First-principles data

* Ni2B (space group Fddd): r²SCAN n(Ni 3d) per atom summed over filled states 8.8, centroid of the occupied Ni 3d PDOS (E_F = 0) -2.33 eV, n(B 2p) per atom summed over filled states 2.7, centroid of the occupied B 2p PDOS (E_F = 0) -5.50 eV
* La3Al2CrO9 (space group P-3m1): r²SCAN+U n(La 5d) per atom summed over filled states 1.1, mean energy of the filled lanthanum 5d states measured from the valence band edge -3.67 eV, n(La 4f) per atom summed over filled states 0.2, mean energy of the filled lanthanum 4f states measured from the valence band edge -2.62 eV, n(Al 3p) per atom summed over filled states 0.6, mean energy of the filled aluminum 3p states measured from the valence band edge -4.96 eV
* LiSmCu2P2 (space group P-3m1): r²SCAN n(Sm 5d) per atom summed over filled states 2.3, n(Cu 3d) per atom summed over filled states 9.7, centroid of the occupied Cu 3d PDOS (E_F = 0) -3.65 eV, n(P 3p) per atom summed over filled states 4.2, centroid of the occupied P 3p PDOS (E_F = 0) -3.90 eV
* V6InGa (space group Pm-3): r²SCAN n(V 3d) per atom summed over filled states 3.9, centroid of the occupied V 3d PDOS (E_F = 0) -1.44 eV, n(In 5s) per atom summed over filled states 1.2, centroid of the occupied In 5s PDOS (E_F = 0) -6.73 eV, n(In 5p) per atom summed over filled states 2.8, centroid of the occupied In 5p PDOS (E_F = 0) -2.78 eV